Computed values

| crystal | space group | case | method | remark | result |
|---|---|---|---|---|---|
| Mg2HgTe3 | No. 9 | (1 1 0) slab, Hg termination above Te and Mg and, on the other side, Te termination above Hg, Te and Mg | r2SCAN+rVV10 | - | averaged surface energy E_surf 0.52 J/m²; mean direction-averaged surface stress (tensile positive) 0.0 N/m |
| Ba2MgGa2P4 | No. 12 | La_{Ba} | HSE06 | - | ε(+/0) − Ev 0.90 eV; Ec − ε(+/0) 0.01 eV |
| TaNb2C3 | No. 12 | (1 3 1) slab, TaNb2C3 termination above TaNb2C3 | r²SCAN | - | vacuum work function 3.61 eV |
| SrNi(CN)4·5H2O | C2/m | (11-2) surface, ending in SrN2H2 over C2N2H3O2, from the bulk band edges | HSE06 | - | ionization potential (IP) 7.48 eV |
| Pr5Ni6In11 | Cmmm | (100) surface, ending in 3 In over In | r²SCAN | - | vacuum work function 4.10 eV |
| TaNb2O6 | No. 136 | interchange of one Nb atom and one Ta atom, charge: 0 | r²SCAN | - | energy required to interchange two atoms on nearby lattice sites -0.28 eV |
| monoclinic ZrO2 | No. 14 | Y_{Zr}-Hf_{Zr} complex | PBE0 | the host may rearrange around Y_Zr(+1) | pair binding energy for Hf_{Zr}^× + Y_{Zr}^• → (Hf_{Zr}–Y_{Zr})^• (positive means attraction) 0.01 eV |
| La4Pd3Si | Pmm2 | (001) surface, ending in La over Pd, Pd, La and La | r²SCAN | - | vacuum work function 2.56 eV |
| Ge3TeSe2 | No. 156 | F_{Se}, 1c site (2/3, 1/3, 0.12), most favorable growth conditions for the defect | r2SCAN+rVV10 with HSE06 band edges | further charges may be stable | defect formation energy at the valence band maximum (q = +1) 0.97 eV; defect formation energy at the valence band maximum (q = 0) 1.58 eV; defect formation energy at the valence band maximum (q = -1) 2.03 eV |
| Zn2AsPO7 | Cm | (010) surface, ending in Zn over O, from the bulk band edges | HSE06 | - | ionization potential (IP) 7.91 eV |
| V3Ge0.5As0.5 | No. 223 | substitutionally disordered alloy | r²SCAN | - | formation energy -0.46 eV atom⁻¹ |
| 27R-SiC | No. 160 | H_{i}, Δμ at the growth limit of lowest defect ΔHf | r2SCAN with HSE06 band edges | - | defect formation energy at the valence band maximum (q = +1) 1.31 eV; defect formation energy at the valence band maximum (q = 0) 3.73 eV; defect formation energy at the valence band maximum (q = -1) 4.96 eV |
| Bi2Te2O5(TeO3)2 | No. 14 | Fe_{Te}, 4e (0.04, 0.16, 0.25), under optimal growth conditions for forming this defect | r2SCAN with HSE06 band edges | further charges may be stable | defect formation energy at the valence band maximum (q = -2) 6.03 eV; defect formation energy at the valence band maximum (q = -3) 10.66 eV; defect formation energy at the valence band maximum (q = -4) 14.89 eV |
| PaSnBr6 | No. 12 | - | r2SCAN+rVV10 | - | 1L electron affinity 4.23 eV; monolayer thickness between outermost atomic centers 3.88 Å; bulk interlayer spacing 5.81 Å; shortest interlayer contact distance d_min 3.87 Å |
| AgIn3As2S2 | No. 115 | (1 1 4) slab, AgIn3As2S2 termination above AgIn3As2S2, from the bulk band edges | r2SCAN+rVV10 | - | E_vac − E_CBM 5.12 eV |
| Lu1.792Sc0.208O3 | No. 206 | substitutionally disordered alloy | r²SCAN | - | formation energy -3.85 eV atom⁻¹ |